With r2SCAN+rVV10, we obtain for the band of the wag of CH2 bonded to C and three Ru (2 modes per cell) at the reacting site after the step ZnEt* → Zn* + Et* (earlier: ZnEt2 dissociates at its bond to Et) on clean Ru(0001) (1.0 nm² cell) (remark: such values missed their lab check in r2SCAN+rVV10; the product may have lower forms) a harmonic frequency ω of the band's lowest-frequency mode of 1376 1/cm and a max. harmonic freq. in the band of 1387 1/cm.

Calculations on H3PO4-induced splitting of Zn(OH)(H2O)2-SeH (ZnSe model cluster) at its Zn–Se bond under aqueous conditions (3 further explicit waters, etchant at 1 mol/L, a path on which the metal first binds the new group) with ωB97M-V/C-PCM//B3LYP-D4 (remark: this method missed its lab check; includes the metal's uptake of water; the metal may hold too few waters) yield a Gibbs free energy of the reactant complex relative to the separated reactants at 25 °C of -50.5 kJ mol⁻¹, a ΔG_TS1 relative to the sum of the isolated reactants (Zn–O bond making, T = 25 °C) of -40.5 kJ mol⁻¹, a ΔG of the intermediate vs. separated reactants (bond intact, new ligand other than H2O on the metal, 25 °C) of -63.6 kJ mol⁻¹, a Gibbs energy at 25 °C of the second transition state, where the zinc–selenium bond breaks, referenced to infinitely separated reactants of -16.9 kJ mol⁻¹ and a Gibbs free energy of the product complex relative to the separated reactants at 25 °C of -31.0 kJ mol⁻¹.

With r2SCAN ΔSCF on r2SCAN+rVV10 geometries, we obtain for a C atom (in C6H18HfN3; bonded to 3 H and N; one of 6 alike) of the adsorbed product of the step O-H* + Hf(NMe2)4 → O-Hf(NMe2)3* + HNMe2 on OH-terminated m-HfO2(001) (7.6 bridging OH nm⁻²) (coverage 0.95 per nm²) (remark: not checked against measurements; the product may have lower forms) a core-level C 1s binding-energy shift relative to C bonded to 3 H and N in gaseous Hf(NMe2)4, a mean over 8 such atoms of -0.46 eV, an initial-state C 1s chemical shift relative to C bonded to 3 H and N in gaseous Hf(NMe2)4, averaged over 8 such sites of 0.45 eV and a screening (final-state) component of the C 1s XPS shift relative to the 8-atom average for C bonded to 3 H and N in free Hf[N(CH3)2]4 molecules of -0.91 eV.

With RPBE on r2SCAN geometries, we obtain for Al solute in cubic Mo3Si [Pm-3n] (rich limits set by the pure elements or spontaneous vacancies, ignoring other compounds) (remark: not checked against measurements; this route is in doubt) an equilibrium activation energy for diffusion by the interstitial mechanism, relative to its most stable site (Mo-rich limit) of 7.96 eV and an equilibrium activation energy for diffusion by the interstitial mechanism, relative to its most stable site (Si-rich limit) of 6.74 eV.

With r2SCAN meta-GGA, we obtain for rhombohedral (R3m) InGaZnO4 in which 4% of the Zn is replaced by Sn ([Sn] = 4.9×10²⁰ cm⁻³) (crystal with Ga and Zn in separate layers, periodic array of neutral dopants, at the undoped r2SCAN lattice, no spin-orbit coupling) (remark: the same calculation in HSE06 missed its lab check; the mass is rough, as the band is strongly mixed) an electron optical mass of 0.364 m0 and an intraband plasma frequency of 1.93 eV.

With harmonic transition-state theory on RPBE//rev-vdW-DF2, we obtain for the reaction Hf(CpH)(NH2)Cl2* → Hf(CpH)Cl2* + NH2* on Hf/N-terminated HfN(100) a log10 kf(200 °C) in s⁻¹ of 4.9, a log10 kf(300 °C) in s⁻¹ of 6.3, a log10 kf(400 °C) in s⁻¹ of 7.3 and a log10(k_rev/s⁻¹) at 300 °C, per site at unit coverages of 9.6.

Calculations on magnesium-site nickel (NiMg) in B1 MgO (charge 0, spin 1, about Oh symmetry, nucleus: Ni with 6 O at 2.11 Å, part of the defect and with the most spin) with HSE06 hybrid DFT (remark: not checked against measurements) yield a CQ(⁶¹Ni) of 0.00 MHz.

With HSE06 on r2SCAN geometries, we obtain for an O atom (bonded to 2 Ga and 1 Zn; 2.91 Å from the defect) at interstitial H (charge -1; as a hydroxyl; nearest metals Zn at 2.6 Å, Zn at 2.7 Å, Ga at 2.7 Å, In at 2.8 Å and Ga at 2.9 Å) in In-Ga-Zn oxide (amorphous, 1:3:2 metal atomic ratio) (remark: such values missed their lab check; a learned potential made the glass; metals trap two of the electrons, and in HSE06 such forms are almost never as stable as charge +1) a ¹⁷O quadrupolar coupling constant C_Q of 6.00 MHz.

Calculations on the conversion of adsorbed HCHO to adsorbed CH2 plus adsorbed oxygen on Rh(111) covered beforehand by 1.3 hfac per nm² (1.57 nm² cell, hfac: hexafluoroacetylacetonate) with r2SCAN+rVV10//rev-vdW-DF2 (remark: the same calculation in rev-vdW-DF2 missed its lab check on clean surfaces' barriers; the slab's lower magnetic state isn't used) yield a forward barrier Ea,fwd, referenced to the adsorbed reactant of 1.15 eV and a reverse activation energy relative to the separately adsorbed products of 1.46 eV.

Calculations on an ordered monolayer of the alcohol C4H10O (R-OH → RO* + H*, R = butyl, H* on a surface anion) on (-111) face of bare monoclinic ZrO2 with r2SCAN+rVV10 on rev-vdW-DF2 geometries (remark: not checked against measurements; a small difference, which magnifies errors; at one density or more, protons moved, so the layer isn't quite the equation's product) yield an incremental reaction energy per added molecule (2.25 → 4.51 nm⁻², negative if exothermic) of -1.4 eV.

With optB88-vdW//rev-vdW-DF2, we obtain for the reaction CoCp(CO)2* → Co(CO)2* + (Cp)* on Co/Si-terminated CoSi(100) precovered with 1.9 (Cp) per nm² (1.56 nm² cell) (remark: the same calculation in rev-vdW-DF2 missed its lab check on clean surfaces' barriers; an adsorbed state may be short-lived; the barrier may be far too high, as the path may not begin at the reactant's lowest pose) a forward barrier Ea,fwd, referenced to the adsorbed reactant of 0.67 eV.

Calculations on an O atom (of a hydroxyl; neighbours Zn at 1.88 Å (which has 4 O), Zn at 1.97 Å (5 O); H at 0.972 Å; 0.97 Å from the defect) at interstitial H (charge +1; as a hydroxyl; nearest metals Zn at 2.3 Å, Zn at 2.5 Å, Zn at 2.8 Å, Ga at 3.1 Å and Zn at 3.1 Å) in amorphous In-Ga-Zn oxide (In:Ga:Zn = 3:1:2) (1 eV broadening, energy scale calibrated to ZnO's measured peak) with r2SCAN with half a core hole (remark: not checked against measurements; a learned potential made the glass) yield an absolute height of the 1st of 3 peaks in the oxygen K-edge absorption spectrum of 1.36 Mb, an O K-edge absorption cross section at the 2nd of 3 peaks of 0.82 Mb and a photoabsorption cross-section σ at the 3rd of 3 O K-edge peaks of 0.55 Mb.